crystal & symmetry & case & method & remark & result \\
\hline
polar orthorhombic (Pca21) Hf0.5Zr0.5O2 with Ga on 12.5% of the cation sites and Nb on 12.5% of the cation sites & - & 0 GPa, Hf12Zr12Ga4Nb4O64 quasirandom supercell, single configuration & DFT (LDA) & not checked against measurements & average ion-clamped dielectric constant ε∞ 5.50 \\
monoclinic ZrO2 & P21/c & Mg migration by the interstitial mechanism, path: the lowest for long-range travel, charge +2 & DFT-r2SCAN & not checked against measurements & migration barrier 2.55 eV \\